First-principles data

* Y3SnC (Pm-3m): DFT-LDA DOS within ~0.2 eV of EF 0.412 states/eV per atom
* Bi1 In1 O2 Y6 (Fm-3m, cubic): HSE formation energy per atom -1.44 eV atom⁻¹
* F6 Hg1 Ni1 (R-3, rhombohedral): LDA+U (remark: doubtful) harmonic mean of the directional hole effective masses 2.881 m₀
* Al3 Ga2 Sb5 (Cm, monoclinic): optPBE-vdW calculated minimum direct energy gap 0.487 eV
* Cu2 Ni1 Sn2 (P-6m2, hexagonal), on the lattice of PdCu2Sn2: SOGGA calculated band gap 0.00 eV
* BaMgPH (P63mc): LDA+SOC (remark: doubtful: it includes the strain energy of another functional's geometry) formation energy per atom -0.86 eV atom⁻¹
* C2 Ga4 S1 Se1 (I-4, tetragonal): GGA-PBEsol formation energy per atom -0.13 eV atom⁻¹
* Ge3 Pb3 S2 Se2 Te2 (Cm, monoclinic): GGA-PBEsol average distance from the Pb site to its 6 nearest neighbors 3.043 Å
* Br1 Cs1 (P6_3/mmc, hexagonal), started as wurtzite: r²SCAN crystal density 2.907 g/cc, average nearest-neighbour interatomic distance 3.589 Å, unit-cell edge length a 6.217 Å, cell parameter along the c axis 7.265 Å, min. NN distance for Cs 3.589 Å [measured: Br1 Cs1 (phase not stated): density 4.44 g/cm³ (cubic)]
* CsCl-type PdAl, +1.12% shear strain between [110] and [001]: r²SCAN (remark: without LO-TO splitting) highest optical phonon frequency at Γ 245 cm^-1
* As1 Na1 O4 Zn1 (I-4, tetragonal): GGA-PBEsol mean atomic volume 15.0 A^3/atom
* Nb5 Si1 (Cmmm, orthorhombic), on the lattice of Nb5Ga: r²SCAN (remark: without LO-TO splitting) highest optical phonon frequency at Γ 276 cm^-1